DFT-PBEsol predicts that VMoN₂ (P6̄m2) (biaxial ε∥ = +1%, (0001) plane) has a computed band gap of 0.00 eV.

DFT-PBE gives ZrTi₃N₄ (C2/m) (under uniaxial strain of +1.5% in the [001] direction) a computed band gap of 0.00 eV.

HSE06@PBE gives K₃Ta₂NbO₉ (P4/mmm) (biaxial ε∥ = +1%, (110) plane) a computed band gap of 3.45 eV.

LAK gives Cd₄Hg₂STe₅ (P3m1) a computed band gap of 0.00 eV.

HSE06@PBE predicts that Si2GeO6 (C222) (-1% biaxial strain in the (001) plane) has a computed band gap of 6.71 eV.

DFT-PBE predicts that BaCaMn₂Bi₄ (P4mm) (biaxial ε∥ = +1%, (100) plane) (remark: not the ground state) has a computed band gap of 0.00 eV.

HSE03 predicts that CdPTe3 (R-3) has a computed band gap of 0.90 eV.

WC gives MnO (R3̄m) (biaxial ε∥ = -1.5%, (0001) plane) a computed band gap of 1.05 eV. Measurements on unstrained MnO (Fm-3m) find a band gap of 3.7 eV.

HSE06@PBE gives HfSnGe₂O₈ (Cmm2) ((001) plane strained biaxially by +2.25%, remaining dimensions unchanged) a computed band gap of 3.18 eV.

HSE06@PBE predicts that NaAgGeS3 (P21) has a computed band gap of 2.60 eV.

hybrid DFT (HSE06) predicts that ZrTi₃O₈ (P4̄m2) (biaxial ε∥ = -1.2%, (110) plane) has a computed band gap of 3.53 eV.

HSE06@PBE predicts that Ba2ZnBi2 (Ibam) (remark: doubtful: the step to a band edge, which was taken from another method's bands, may not hold here) has a computed band gap of 0.49 eV.

DFT-PBE gives Cd₆Se₅Te (R3) a computed band gap of 0.60 eV.

optB86b-vdW predicts that TiReS₄ (P6̄m2) (P = 1 GPa) has a computed band gap of 0.00 eV.

HSE06@PBE predicts that anti-Ruddlesden–Popper Ca4As2O (I4/mmm) has a computed band gap of 2.09 eV.

DFT (r2SCAN) gives ScInO₃ (R3c) (biaxial ε∥ = -0.5%, (101̄0) plane) a computed band gap of 3.54 eV.